DFT results

* Sr2TiPbO6 in Fm-3m: DFT-PBEsol calculated density 6.541 g/cc, mean nearest-neighbour distance 2.142 Å, lattice constant a 8.115 Å, average Sr-site bond length (12 nearest neighbors) 2.871 Å
* Hf₂ZrSiO₈ in I-4m2, no. 119: DFT-PBEsol calculated density 7.016 g/cc, mean nearest-neighbour distance 1.841 Å, lattice constant a 6.692 Å, length of lattice vector c 6.388 Å, average Zr-site bond length (4 nearest neighbors) 1.926 Å
* Au2BiInO4 in P-3m1: DFT-r2SCAN calculated density 9.825 g/cc, mean nearest-neighbour distance 2.098 Å, lattice constant a 3.495 Å, length of lattice vector c 12.49 Å, average In-site bond length (6 nearest neighbors) 2.235 Å
* ordered CuBr₁.₅I₀.₅ in P-6m2, no. 187: DFT (LDA) calculated density 5.420 g/cc, mean nearest-neighbour distance 2.443 Å, lattice constant a 4.137 Å, length of lattice vector c 10.20 Å, average Cu-site bond length (5 nearest neighbors) 2.454 Å